DFT-PBEsol run on LiAgCu2Se2 in P4/nmm finished: cell volume per atom = 16.2 Å³ per atom
r2SCAN+U run on NaTlFe2O6 in R3 finished: cell volume per atom = 10.7 Å³ per atom